Calculated properties

Calculations on Pb2Au2LiNaTe4 (space group P2) with SCAN (remark: doubtful: it includes the strain energy of another functional's geometry) yield a ΔH_f of -0.51 eV/atom.
Calculations on Al5InAs6 (space group C222) with PBEsol yield a bulk modulus K of 69 GPa.
Calculations on Ga5InBAs7 (space group R3m) with HISS yield a volume of 21.9 Å³ per atom.
Calculations on Pb3Si5 (space group I-42m) (using the Sn3Si5 cell parameters) with HSE06 yield a calculated band gap of 0.58 eV.
Calculations on InCuI4 (space group I-4) with TPSSh yield a calculated band gap of 2.14 eV.
Calculations on Sn3Pb3Se2Te4 (space group C2/m) (-3% (010) biaxial strain) with PBEsol yield a calculated band gap of 0.00 eV.
With HSE06, we obtain for Sr3GeO (space group Imma) a mass density of 4.533 g cm⁻³, a ⟨d_NN⟩ of 2.675 Å, an a of 7.124 Å, a cell length b of 10.10 Å, a c-axis length of 7.159 Å and a mean interatomic distance between germanium and its 12 nearest neighbouring atoms of 3.579 Å.
With r²SCAN, we obtain for TbSF (space group P4/nmm) a ΔH_f of -3.27 eV/atom.